Calculated properties

DFT-r2SCAN predicts that the (11-20) face of theta-tantalum mononitride (slab thickness = 5.9 Å) has an E_vac − EF of 4.54 eV. As measured, TaN (phase not stated) has a work function of 4.3 eV (film, approximate, gate metal). DFT-PBE predicts that AuCu2 in P-3m1, no. 164 has a formation energy of 0.04 eV per atom.